DFT results

formula & space group & functional & BSE-calculated cross-section σ at the first peak of the boron K-edge NEXAFS spectrum [Mb] \\
\hline
NH$_4$BF$_4$ & P$\bar{4}$ & the Bethe-Salpeter equation for an X-ray absorption spectrum (on r2SCAN's bands) & 17.293 \\